{"compound": "gaseous AlMe2(SH)", "system": "name: dimethyl(sulfanyl)aluminium", "method": "B2GP-PLYP-D3(BJ)//ωB97X-D3(BJ)", "remark": "not checked against measurements", "ionisation energy (vertical) [eV]": 9.75, "adiabatic ionization energy [eV]": 9.17, "electron affinity (adiabatic) [eV]": 0.14, "vertical electron detachment energy of the anion [eV]": 1.02}
{"compound": "bare Mo(110)", "system": "surface Mo atom (bonded to 2 H and 10 Mo, and to Se of the adsorbate; 0.1 Å above the adsorbate-free surface's top heavy atom) beside reacted H2Se (split into Se (on Mo) and 2 × H (on Mo)), coverage 0.89 per nm²", "method": "RPBE ΔSCF on r²SCAN+rVV10 geometries", "remark": "its lab check passed, but had no case like this; other products may be lower", "binding energy of the Mo 3d5/2 photoemission line (zero at the Fermi level, calibrated using one measured line) [eV]": 227.95, "Mo 3d5/2 relative binding energy (substrate line set to zero) [eV]": 0.05}